DFT results

## magnesium boron nitride (110) surface (space group #123), 10.9 Å film
BLYP results
remark: doubtful: it includes the strain energy of another functional's geometry
surface energy per unit area: 0.47 J/m²

## TaV5C6 (space group C2/m), (010) surface, 13.3 Å film
HSEsol results
remark: doubtful: it includes the strain energy of another functional's geometry
surface energy per unit area: 3.38 J/m²

## NbAu4Ag (space group P4/mmm), (110) surface, 6.1 Å film
r²SCAN results
surface energy per unit area: 1.32 J/m²

## AuCu3Sn2Bi2 (space group P3m1), (11-20) surface, 6.4 Å film
r²SCAN results
surface energy per unit area: 0.70 J/m²

## CsLiCu2Br4 (010) surface (space group #23), 12.5 Å film
PBEsol results
surface energy per unit area: 0.08 J/m²

## SrRhCoSi2 (100) surface (space group #119), 6.0 Å film
PBEsol results
surface energy per unit area: 1.66 J/m²

## Ra2Sn (311) surface (space group #225), 10.2 Å film
PBEsol results
surface energy per unit area: 0.53 J/m²

## LaInO3 (space group P21/m), (010) surface, 6.1 Å film
PBEsol results
surface energy per unit area: 0.91 J/m²

## Ba2OHI (100) surface (space group #12), 6.1 Å film
MACE-MPA-0 (machine-learned potential) results
surface energy per unit area: 0.34 J/m²

## Sr2Pd4P3 (100) surface (space group #119), 4.2 Å film
r2SCAN+rVV10 results
surface energy per unit area: 1.38 J/m²

## KCl3 (space group P-1), (001) surface, 22.8 Å film
PBEsol results
surface energy per unit area: 0.06 J/m²

## FePt2Ga (100) surface (space group #139), 5.8 Å film
PBEsol results
surface energy per unit area: 1.98 J/m²